First-principles data

Within r²SCAN ΔSCF on r²SCAN+rVV10 geometries, a surface Mo atom (bonded to 10 Mo, and to Si of the adsorbate; level with the adsorbate-free surface's top heavy atom; one of 4 alike) beside reacted SiCl2 (split into Si (on Mo) and 2 × Cl (on Mo)) on clean (110) surface of molybdenum (coverage 0.89 × 10¹⁴ cm⁻²) (remark: its lab check passed, but had no case like this; other products may be lower) is found to have a Mo 3d5/2 BE (vs. E_F, one-point calibration to experiment) of 227.66 eV, a Mo 3d5/2 CLS relative to the substrate component of -0.24 eV, an initial-state contribution to the Mo 3d5/2 core-level shift relative to the substrate peak of -0.23 eV and a final-state (screening) contribution to the Mo 3d5/2 binding energy shift from the substrate line of -0.01 eV.